Calculated properties

compound	theory	remark	result
isolated Sb adatom at the B-type step (triangular microfacet) on Au(111)	transition-state theory on r2SCAN+rVV10	this method missed its lab check on barriers; only a scale, as the barrier is under 3 kT	hop frequency per pathway on the terrace at 250 °C 1.3e+11 s⁻¹; hop frequency per pathway on the terrace at 400 °C 2.5e+11 s⁻¹
single Al adatom at a B-type step on Al(111) with Ag in every other edge site	transition-state theory on RPBE with r2SCAN+rVV10's prefactor	the same calculation in r2SCAN+rVV10 missed its lab check on barriers; the adatom is metastable, as it's lower once it enters or rearranges the surface; the added element's arrangement is assumed	hop frequency per pathway on the terrace at 25 °C 1.8e+10 s⁻¹; hop frequency per pathway on the terrace at 100 °C 4.6e+10 s⁻¹
single Mg adatom at an A step (with a square microfacet) of Ni(111)	transition-state theory on r2SCAN+rVV10 with RPBE's prefactor	this method missed its lab check on barriers; only a scale, as the barrier is under 3 kT	hop frequency per pathway on the terrace at 25 °C 7.4e+11 s⁻¹; hop frequency per pathway on the terrace at 100 °C 9e+11 s⁻¹; hop frequency per pathway on the terrace at 250 °C 1.1e+12 s⁻¹; hop frequency per pathway on the terrace at 400 °C 1.3e+12 s⁻¹
a single Co adatom at a B step (with a triangular microfacet) of Ir(111)	transition-state theory on r2SCAN+rVV10	this method missed its lab check on barriers	hop frequency per pathway on the terrace at 25 °C 7.8e+08 s⁻¹; hop frequency per pathway on the terrace at 100 °C 3.9e+09 s⁻¹; hop frequency per pathway on the terrace at 250 °C 2.4e+10 s⁻¹; hop frequency per pathway on the terrace at 400 °C 6.5e+10 s⁻¹